## ordered MnSb₀.₅As₀.₅ (P6̄m2)
DFT (r2SCAN) results
bulk modulus B: 57 GPa

## BaTi2Bi2 (I4/mmm), (105) surface
DFT (r2SCAN) results
surface energy: 0.69 J/m^2

## AuCoS₂ (R3̄m)
DFT (r2SCAN) results
formation energy: -0.44 eV per atom

## Hf₂N₂S (P3̄m1)
derived from evGW0 from r2SCAN and from G0W0@r2SCAN results
quasiparticle gap opening in evGW₀ relative to one-shot G₀W₀: 0.08 eV

## AlCu₃Fe₈O₁₆ (P4̄m2)
r2SCAN+U results
remark: the magnetic order is undecided
magnetization M: 0.36 Bohr magnetons per atom

## (100)-oriented CuLuO₃ surface (P2₁2₁2₁)
r2SCAN+U results
surface energy: 1.11 J/m^2

## C₂In₄Ni (P2₁/m)
DFT (r2SCAN) results
formation energy: -0.03 eV per atom

## Mn₂Na₃P₃ (P2₁/c)
DFT (r2SCAN) results
mean atomic volume: 19.4 Å³ per atom

## Ni₃O₁₀Sr₆ (Immm)
DFT (r2SCAN) results
remark: the magnetic order is undecided
maximum on-site magnetic moment: 0.91 μ_B
saturation magnetization: 0.09 T
abs((N_↑ − N_↓)/(N_↑ + N_↓)) at EF: 40 %
E(lowest non-FM order) − E(FM): 0.0 meV per magnetic atom

## BrIn₃Te₄ (Cc)
r2SCAN+rVV10 results
mean atomic volume: 36.3 Å³ per atom

## BaHgGe2O6 (P21/c)
DFT (r2SCAN) results
mean atomic volume: 15.8 Å³ per atom

## CoCuF₇Sc (P1̄)
r2SCAN+U results
formation energy: -2.95 eV per atom

## As₂₈Cs₆Li₄Mg (Fd3̄m)
hybrid DFT (HSE06) results
calculated lowest direct bandgap: 1.60 eV
crystal density: 2.74 g/cm³

## Au₅MoP₄ (P2₁/m)
r2SCAN+rVV10 results
crystal density: 10.85 g/cm³
energy above the convex hull of competing phases: 69 meV per atom
cohesive energy (E_coh): 4.08 eV per atom
DOS(EF): 0.24 per eV per atom

## IrRhRuV (Pmmm)
DFT (r2SCAN) results
bulk modulus B: 311 GPa

## BCr₂Ge (P6₃/mmc)
DFT (r2SCAN) results
formation energy: 0.03 eV per atom